{"compound": "TlPb2LaSnSe4S", "space_group": "R3m, no. 160", "system": "gap: HSE06, wavelength: 365, period: 100, width: 30, height: 150", "method": "an index that was given by hand", "remark": "with an index that was given by hand", "365 nm extinction ratio as a wire-grid polarizer [dB]": 67.4, "365 nm transmittance as a wire-grid polarizer [%]": 57, "n (film, λ = 365 nm)": 4.06, "film k at 365 nm": 2.47}